## solid Al2(C8H20N3)H5 (C8H20N3 has SMILES CN(C)CC[N-]CCN(C)C), molecular crystal, space group P212121, 4 formula units per primitive cell
rev-vdW-DF2 results
d_avg(Al–N): 2.094 angstrom
min. intermol. H-H dist.: 2.23 angstrom
shortest non-bonded C...H distance between molecules: 2.86 angstrom
min. intermol. C-C dist.: 3.66 angstrom
shortest non-bonded Al...C distance between molecules: 3.83 angstrom

## loss of one H atom from adsorbed CH4 to the Ru(10-11) surface, leaving CH3* and H*
non-spin-polarized r²SCAN+rVV10//rev-vdW-DF2 results
remark: the same calculation in rev-vdW-DF2 missed its lab check; these minima needn't be the lowest
forward reaction barrier relative to the local minimum directly before the TS: 0.576 eV
barrier of the reverse reaction from the nearest minimum on the product side of the transition state: 1.325 eV